Computed values

When an O atom (bonded to 1 In, 1 Ga and 2 Zn; 2.90 Å from the defect) at interstitial H (charge -1; as H on metal; nearest metals In at 1.8 Å, In at 1.9 Å, Zn at 2.7 Å, Zn at 3.0 Å and In at 3.2 Å) in amorphous In-Ga-Zn oxide (In:Ga:Zn = 2:1:1) is calculated with HSE06 on r2SCAN geometries (remark: such values missed their lab check; a learned potential made the glass; usually not the lowest form at this charge), the ¹⁷O quadrupole coupling C_Q (eQV_zz/h) is 3.74 MHz.
We ran LAK on r2SCAN geometries on an O atom (bonded to 3 Ga; 2.71 Å from the defect) at an O vacancy holding one H (charge +1; as H on metal; the missing O was bonded to 2 In and 2 Ga; nearest metals Ga at 1.9 Å, In at 2.1 Å, In at 2.3 Å, Ga at 2.5 Å and Ga at 3.7 Å) in indium gallium oxide (amorphous, 1 In per 2 Ga) (remark: such values missed their lab check; a learned potential made the glass; the structure isn't a minimum in HSE06) and found that its ¹⁷O quadrupole coupling C_Q (eQV_zz/h) is 4.64 MHz.
When an O atom (bonded to 2 Ga and 2 Zn; 3.72 Å from the defect) at an O vacancy with one H 3.5 Å away (charge -1; as H on metal; the missing O was bonded to 2 Ga and 1 Zn; the metals nearest to the vacant site are Ga at 1.3 Å, Ga at 1.8 Å, Zn at 2.1 Å, Ga at 3.2 Å and Ga at 3.5 Å) in gallium zinc oxide (amorphous, 2 Ga per 1 Zn) is calculated with HSE06 on r2SCAN geometries (remark: such values missed their lab check; a learned potential made the glass; metals trap two of the electrons), the ¹⁷O quadrupole coupling C_Q (eQV_zz/h) is 5.63 MHz.
We ran DFT-r2SCAN on an O atom (bonded to 3 Ga; 3.97 Å from the defect) at an O vacancy (charge +2; the missing O was bonded to 4 Ga; nearest metals Ga at 2.1 Å, Ga at 2.2 Å, Ga at 2.3 Å, Ga at 2.5 Å and Ga at 3.4 Å) in glassy Ga₂O₃ (remark: such values missed their lab check; a learned potential made the glass) and found that its ¹⁷O quadrupole coupling C_Q (eQV_zz/h) is 4.70 MHz and its quadrupole asymmetry parameter η is 0.39.
When an O atom (bonded to 4 Zn at 1.94 to 2.01 Å) in amorphous Ga-Zn oxide (Ga:Zn = 1:1) (defect-free, quenched sample 4) is calculated with DFT-r2SCAN (remark: such values missed their lab check; a learned potential made the glass), the ¹⁷O quadrupole coupling C_Q (eQV_zz/h) is 2.69 MHz and the quadrupole asymmetry parameter η is 0.61.
When an O atom (bonded to 3 Ga and 1 Zn; 3.48 Å from the defect) at interstitial H (charge +1; as a hydroxyl; nearest metals Zn at 2.3 Å, Zn at 2.4 Å, Ga at 2.5 Å, Zn at 2.8 Å and Zn at 3.0 Å) in gallium zinc oxide (amorphous, 1 Ga per 2 Zn) is calculated with LAK on r2SCAN geometries (remark: such values missed their lab check; a learned potential made the glass), the ¹⁷O quadrupole coupling C_Q (eQV_zz/h) is 2.24 MHz.
We ran DFT-r2SCAN on an O atom (bonded to 4 In; 2.52 Å from the defect) at interstitial H (charge -1; as H on metal; nearest metals In at 1.9 Å, In at 2.0 Å, Ga at 2.7 Å, In at 3.2 Å and In at 3.2 Å) in amorphous In-Ga oxide (In:Ga = 3:1) (remark: such values missed their lab check; a learned potential made the glass; usually not the lowest form at this charge; includes a lasting rearrangement of the glass) and found that its ¹⁷O quadrupole coupling C_Q (eQV_zz/h) is 2.63 MHz and its quadrupole asymmetry parameter η is 0.25.
We ran DFT-r2SCAN on an O atom (neighbours Zn at 1.89 Å (which has 4 O), Zn at 1.93 Å (3 O), Zn at 2.00 Å (4 O), Zn at 2.24 Å (4 O); 2.97 Å from the defect) at an O vacancy holding one H (charge +1; as H on metal; the missing O was bonded to 4 Zn; nearest metals Zn at 1.9 Å, Zn at 1.9 Å, Zn at 2.4 Å, Zn at 3.1 Å and Zn at 3.2 Å) in amorphous In-Zn oxide (In:Zn = 1:2) (remark: such values missed their lab check; a learned potential made the glass; the sign means little, as η is near 1) and found that its ¹⁷O quadrupole coupling C_Q (eQV_zz/h) is 3.66 MHz and its quadrupole asymmetry parameter η is 0.97.
When an O atom (bonded to 2 Ga at 1.80 to 1.97 Å) in gallium zinc oxide (amorphous, 5 Ga per 1 Zn) (pristine, quenched model 6) is calculated with DFT-r2SCAN (remark: such values missed their lab check; a learned potential made the glass), the ¹⁷O quadrupole coupling C_Q (eQV_zz/h) is 6.36 MHz and the quadrupole asymmetry parameter η is 0.75.
We ran DFT-r2SCAN on an O atom (bonded to 3 In; 2.61 Å from the defect) at an O vacancy with one H 2.5 Å away (charge -1; as H on metal; the missing O was bonded to 3 In and 1 Ga; the metals nearest to the vacant site are Ga at 1.6 Å, In at 2.1 Å, In at 2.2 Å, In at 2.4 Å and In at 3.6 Å) in In-Ga-Zn oxide (amorphous, 10:1:1 metal atomic ratio) (remark: such values missed their lab check; a learned potential made the glass; the structure isn't a minimum in HSE06; metals trap two of the electrons, and in HSE06 such forms are almost never as stable as charge +1) and found that its ¹⁷O quadrupole coupling C_Q (eQV_zz/h) is 5.89 MHz and its quadrupole asymmetry parameter η is 0.20.
We ran HSE06 on r2SCAN geometries on an O atom (bonded to 1 In and 2 Zn; 3.82 Å from the defect) at an O vacancy (charge 0; the missing O was bonded to 4 Zn; nearest metals Zn at 1.6 Å, Zn at 1.8 Å, Zn at 1.8 Å, Zn at 2.9 Å and Zn at 3.1 Å) in In-Ga-Zn oxide (amorphous, 1:3:6 metal atomic ratio) (remark: such values missed their lab check; a learned potential made the glass) and found that its ¹⁷O quadrupole coupling C_Q (eQV_zz/h) is 5.39 MHz.
We ran LAK on r2SCAN geometries on an O atom (bonded to 2 Ga and 2 Zn; 3.45 Å from the defect) at interstitial H (charge +1; as a hydroxyl; nearest metals Ga at 2.4 Å, Zn at 2.5 Å, In at 2.6 Å, In at 2.8 Å and Zn at 3.4 Å) in In-Ga-Zn oxide (amorphous, 1:4:1 metal atomic ratio) (remark: such values missed their lab check; a learned potential made the glass; the sign means little, as η is near 1) and found that its ¹⁷O quadrupole coupling C_Q (eQV_zz/h) is 4.16 MHz.